[HSE06 ΔSCF on r2SCAN+rVV10 geometries] β-Si3N4(0001) with 6.0 Si-H and 6.0 NH per nm², surface N atom (bonded to 2 Si, and to O of the adsorbate; 0.3 Å above the adsorbate-free surface's top heavy atom) beside reacted O3 (split into OH (with H from the slab, on Si), O (on Si) and O (on N)), 0.67 nm⁻² coverage (remark: its lab check passed, but had no case like this; other products may be lower; less sure, as electrons probably drifted into a level that the hole pulls down): E_B(N 1s) (adsorbate-free surface E_vac = 0, calibrated to one experimental line) = 404.17 eV, ΔBE(N 1s) vs. the substrate peak = 2.68 eV